First-principles data

When Hf7SiO16 (space group P1) is calculated with DFT-r2SCAN, the shear elastic modulus is 73 GPa and the Young's modulus E is 191 GPa.
When NaAsF6 (space group Fm-3m) is calculated with r2SCAN+rVV10, the B0 is 29 GPa.
When the (100) facet of Sr2Ir3O8 (space group C2/m) is calculated with DFT-r2SCAN, the surface energy per unit area is 0.86 J m⁻².
When Sc2CoSi2 (space group C2/m) is calculated with DFT-r2SCAN, the ΔHf is -0.82 eV/atom.
We ran DFT-r2SCAN on Co47Ga16Bi (space group Fmm2) and found that its magnetic moment is 1.21 μB per atom.
We ran r2SCAN+rVV10 on Ag2GeTeS2 (space group Cmc2_1) and found that its shear elastic modulus is 13 GPa and its Young's modulus E is 37 GPa.
When Cu6Zn3Sn3Se4S8 (space group Cm) is calculated with DFT-r2SCAN, the ρ_calc is 5.00 g/cc, the energy relative to competing phases is 19 meV/atom and the cohesive energy per atom is 3.49 eV/atom.
We ran r2SCAN+rVV10 on Bi3SbS6 (space group P2_1/m) (remark: no self-trapped carrier was found) and found that its self-trapping energy of the electron polaron is 0.00 eV and its self-trapping energy of a metal- or metalloid-centered electron polaron is 0.00 eV.